Calculated properties

[HSE06+D3(BJ)] TiTaCSe2 [P3m1]: C33 = 124.7 GPa, C44 = 31.05 GPa, Poisson's ratio from the Hill-averaged bulk and shear moduli = 0.225
[r2SCAN meta-GGA] KCsSbF6 [P3m1, No. 156]: C33 = 30.80 GPa, C44 = 13.76 GPa, Poisson's ratio from the Hill-averaged bulk and shear moduli = 0.320, polycrystalline longitudinal sound velocity = 3.096 km s⁻¹, transverse sound velocity vt of the polycrystalline aggregate = 1.594 km s⁻¹, Debye temperature (elastic) = 204.1 K
[GGA-PBEsol] K3TeO3F3 [R3, No. 146]: C33 = 36.00 GPa, C44 = 19.76 GPa, Poisson's ratio from the Hill-averaged bulk and shear moduli = 0.289, polycrystalline longitudinal sound velocity = 4.061 km s⁻¹, transverse sound velocity vt of the polycrystalline aggregate = 2.213 km s⁻¹, Debye temperature (elastic) = 284.6 K
[GGA-PBEsol] SrAgSi [P63/mmc]: C33 = 67.84 GPa, C44 = 28.11 GPa, Poisson's ratio from the Hill-averaged bulk and shear moduli = 0.303, polycrystalline longitudinal sound velocity = 4.265 km s⁻¹, transverse sound velocity vt of the polycrystalline aggregate = 2.269 km s⁻¹, Debye temperature (elastic) = 260.1 K